PBE predicts that a two-dimensional crystal of S4TaW has a softest optical mode frequency at q = 0 (negative if unstable) of 112.9 cm⁻¹.

rev-vdW-DF2 predicts that AsBrGa2 [R3m, rhombohedral] (+0.5% biaxial strain in the (0001) plane) has a softest optical mode frequency at q = 0 (negative if unstable) of 36.20 cm⁻¹.